Computed values

clean W(110) surface, reaction HfCp(NMe2)3 → Hf(C5H5)(NMe2)2* + NMe2* (HfCp(NMe2)3 = (cyclopentadienyl)tris(dimethylamido)hafnium) at a full inhibitor layer of HCOOH (bound by HCOOH → CHO2* + ½ H2; 7.4 per nm²), less one molecule per cell,, 1.48 nm² cell, gas at 10 Pa; transition-state theory on rev-vdW-DF2//r²SCAN+rVV10 (remark: not checked against measurements; from a constrained structure, not a true saddle; the inhibitors move aside, over an unknown barrier; with estimated vibrations); log10 of the first-order rate constant for reaction of the adsorbed species, in s⁻¹, at 250 °C: -27.4
amorphous Al2O3 with 7.2 OH per nm², reaction FC6H4NH2 → C6H5FN* + H* (by N-H scission), 1.11 nm² cell, gas at 10 Pa; transition-state theory on ωB97M-V//r²SCAN+rVV10 (remark: r2SCAN+rVV10 missed its lab check on sticking probabilities; one patch of a glass that a learned potential made; the slab has a lower form; with estimated vibrations); log10 of the first-order rate constant for reaction of the adsorbed species, in s⁻¹, at 250 °C: 0.5
aqueous-phase ligand substitution step [TiOF(OH)₃]²⁻ + HF ⇄ [TiOF₂(OH)₂]²⁻ + H₂O; DLPNO-CCSD(T)/CBS//B3LYP-D4 plus ωB97M-V/SMD solvation with no outer waters (remark: not checked against measurements, and ωB97M-V/SMD's mean absolute error on binding constants is 8.1 log units); log_10 K (25 °C): 11.5
non-crystalline In–Ga–Zn oxide with [In]:[Ga]:[Zn] = 1:3:2, O atom (bonded to 1 In, 1 Ga and 1 Zn; 3.01 Å from the defect) at an O vacancy (charge 0; the missing O was bonded to 2 Ga and 1 Zn; nearest metals Ga at 1.6 Å, Ga at 1.7 Å, Zn at 1.8 Å, Ga at 3.7 Å and Zn at 3.9 Å); HSE06 on r²SCAN geometries (remark: such values missed their lab check; a learned potential made the glass); ¹⁷O quadrupolar coupling constant C_Q: 5.47 MHz
single N-for-Ti substitution 4.5 Å deep in the Si-terminated C49-TiSi₂(021) slab, axes a < c < b, N relaxes off the site; rev-vdW-DF2 (remark: the real surface would probably be partly covered by its own adatoms); vertical offset of N above the highest atoms of the clean substrate: -2.73 Å; displacement Δr of N from its nominal lattice site: 1.80 Å; d_min(N–Si): 1.80 Å; d_min(N–Ti): 2.15 Å; net charge on nitrogen (Bader partitioning): -2.19 e; maximum displacement of the host atoms: 0.30 Å
the reactant complex of the gas-phase oxidative addition Rh(acac) + SiH2Cl2 → Rh(SiH2Cl)(acac)Cl, triplet; acac: acetylacetonate; PBE0-D3(BJ)//ωB97X-D3(BJ) (remark: not checked against measurements; a ground state's spin is unsure); H(298 K) − ΣH(free reactants, 298 K): -129.6 kJ/mol
zirconium (Zr) (P6₃/mmc, No. 194), Mg_Zr at the (0001) I2 stacking fault; PBEsol on r²SCAN geometries (remark: not checked against measurements); segregation energy at the site closest to the fault plane (negative = bound): 0.001 eV; ΔE_seg (most favorable site near the fault, negative = segregation favored): -0.070 eV
gas-phase reaction HfCpCl3 + Si(OCH3)(OSiH3)3 → Hf(OSi(OSiH3)3)CpCl2 + CH3Cl, second reactant: a molecular model of a methoxy group; surface modeled: silica; transition-state theory with Eckart tunneling on ωB97M-V//ωB97X-D3(BJ) (remark: not checked against measurements); log10 P_rxn (per collision, T = 100 °C, high-pressure limit): -33.4; log10 P_rxn (per collision, T = 200 °C, high-pressure limit): -28.1; log10 P_rxn (per collision, T = 300 °C, high-pressure limit): -24.6; log10 P_rxn (per collision, T = 400 °C, high-pressure limit): -22.1
gas-phase reaction BMe3 + H2S → BMe2(SH) + CH4; ωB97M(2)//PBE0-D3(BJ) (remark: not checked against measurements); reaction enthalpy ΔH_r at T = 298 K: -84.5 kJ/mol
free pair of neutral zirconium and rhodium atoms, lowest electronic state found, relative to the separate atoms; scalar-relativistic CCSD(T) (remark: not checked against measurements); interaction potential at an internuclear distance of 1.6 Å: 2.451 eV; interaction potential at an internuclear distance of 1.8 Å: -3.431 eV
gas-phase reaction GeMe3(iPr) → GeMe3 + iPr; PBE0-D3(BJ); bond-breaking enthalpy at 298 K: 293.3 kJ/mol; entropy change of the reaction at 298 K and 1 bar: 192 J/(mol K)
electron-attachment-induced cleavage of vapor-phase GaCl(OH₂) into neutral Ga(OH₂) and the atomic chlorine anion; B2GP-PLYP-D3(BJ)//ωB97X-D3(BJ) (remark: not checked against measurements); reaction threshold energy from thermochemistry at 0 K: 1.33 eV
bare TiN(100) surface, reaction APTES → Si(OEt)2(C3H8N)* + OEt* (APTES = (3-aminopropyl)triethoxysilane), 1.16 nm² cell; r²SCAN+rVV10 (remark: not checked against measurements; the product is barely a minimum); energy of the adsorbed products relative to the separated reactants: -2.12 eV
electron-impact fragmentation of HfBr₂ gas into the cation HfBr⁺ and the atomic anion Br⁻; B2GP-PLYP-D3(BJ)//ωB97X-D3(BJ) (remark: not checked against measurements); reaction threshold energy from thermochemistry at 0 K: 8.29 eV
Si(001)-(2×1):H, reaction SnCl4(g) + H* → SnCl3* + HCl(g) (exchange with a surface group; the two bonds swap partners) at a surface Si atom, 2.36 nm² cell; transition-state theory on r²SCAN+rVV10 (remark: not checked against measurements; a higher saddle may lie on the way; other bonds change too); log₁₀ of the rate of crossing the barrier from the gas, per free site, in s⁻¹, at p = 1 Torr and T = 400 °C: -3.4; log₁₀ of the rate of crossing the barrier from the gas, per free site, in s⁻¹, at p = 1 Torr and T = 600 °C: -2.1; log₁₀ of the rate of crossing the barrier from the gas, per free site, in s⁻¹, at p = 1 Torr and T = 800 °C: -1.2; log₁₀ of the rate of crossing the barrier from the gas, per free site, in s⁻¹, at p = 1 Torr and T = 1000 °C: -0.6; log10 of the surface reaction rate constant in s⁻¹, starting from the adsorbed state, at 400 °C: 5.4; log10 of the surface reaction rate constant in s⁻¹, starting from the adsorbed state, at 600 °C: 7.1
an O vacancy near the interface of amorphous Al2O3 on amorphous InGa3Zn2O8, 2.3 Å into the amorphous InGa3Zn2O8 from interface 2, total charge +1, reaction: H in the O vacancy → the vacancy + H on a nearby anion; HISS + transition-state theory with a kT/h prefactor (remark: one path at one site in one model; not checked against measurements); log10 of the forward rate constant (s⁻¹) from the ZPE-corrected barrier at 125 °C: -6.1; log10 of the forward rate constant (s⁻¹) from the ZPE-corrected barrier at 400 °C: 1.9
bixbyite indium oxide, Sn on the In site neighboring an In-site vacancy, charge -1, spin 1/2, on the In site with 6 O at a mean 2.18 Å and the In site with 6 O at a mean 2.19 Å, about C1 symmetry, nucleus: In with 6 O at 2.08 to 2.28 Å, 2.28 Å from the atom with the most spin; HSE (remark: this charge is never the stable one); NQCC of ¹¹⁵In: -114 MHz; EFG asymmetry (V_xx − V_yy)/V_zz: 0.44; ∫(ρ↑ − ρ↓) dV over the atom's Voronoi cell: -0.006 electrons; site-projected net spin of s character (PAW sphere): -0.005 electrons; integrated p spin density inside the atomic PAW sphere: -0.005 electrons; d contribution to the site's PAW-sphere spin magnetisation: 0.001 electrons
β-silicon nitride (P6₃/m, No. 176), Ti in an interstitial position, charge 0, spin 1, about Ci symmetry, nucleus: Si with 4 N at 1.72 to 1.75 Å, 2.8 Å from the atom with the most spin, mean of 2 alike; HSE (remark: this charge is never the stable one; the isotropic part lacks core polarization); Fermi-contact hyperfine coupling a for silicon-29: -0.63 MHz; ²⁹Si dipolar hyperfine coupling T (A∥ = a_iso + 2T): -1.18 MHz
the reaction CH3CHCH* → CH3CCH* + H* on Al-terminated θ-CuAl2(001); optB88-vdW//rev-vdW-DF2 (remark: the same calculation in rev-vdW-DF2 missed its lab check); E_a from the adsorbed reactant: 1.02 eV
180° domain wall of (010) orientation in HfO₂ in its polar orthorhombic Pca2_1 structure, with the tetragonal pattern reversed and the polar layers shifted by half a cell, strained across the polar axis by 0% along a and +1.5% along b; r²SCAN+rVV10 (remark: not checked against measurements); change in polarization across the wall, with oxygen staying in its cation tetrahedron: 103.8 μC cm⁻²; domain-wall expansion (wall-normal): 4 pm
Pca2₁ Hf₀.₅Zr₀.₅O₂ with 18.8% Er on cation sites, compensated by vacancies on 4.69% of O sites, stress-free, one quasi-random Hf13Zr13Er6O61 cell, single domain, axis 1 the long one and 3 along the polarization as counted from fluorite; HSE (remark: not checked against measurements; the polar phase is strongly distorted; a more distorted form of the stress-free polar phase is lower); stiffness coefficient C11: 332 GPa; stiffness coefficient C22: 385 GPa; stiffness coefficient C33: 374 GPa; stiffness coefficient C23: 124 GPa; stiffness coefficient C13: 96 GPa; stiffness coefficient C12: 127 GPa
non-crystalline In–Ga–Zn oxide with [In]:[Ga]:[Zn] = 5:1:3, O atom (bonded to 2 In and 1 Ga; 2.54 Å from the defect) at interstitial H (charge -1; as H on metal; nearest metals Zn at 1.7 Å, Zn at 1.8 Å, Zn at 1.9 Å, In at 3.3 Å and In at 3.3 Å); HSE06 on r²SCAN geometries (remark: such values missed their lab check; a learned potential made the glass; usually not the lowest form at this charge); ¹⁷O quadrupolar coupling constant C_Q: 5.56 MHz
MgAl₂O₄ in non-crystalline form, reaction Mg-O + H2O → Mg-OH + H-O of one molecule with one Mg-O bond, at the bond with the lowest transition state found; rev-vdW-DF2 on r²SCAN+rVV10 geometries (remark: barely checked against measurements; a learned potential made the glass; probably about 0.2 eV too low, to judge by coupled cluster on molecules; the search is unsure in glasses with a metal; the molecule may have easier ways to react); energy barrier relative to the most stable pre-reaction complex at the bond: -0.01 eV
LuNi₄B (P6/mmm, No. 191), r2SCAN structure; r²SCAN + spin-orbit coupling; mean Fermi velocity v_F: 4.31 ×10⁵ m/s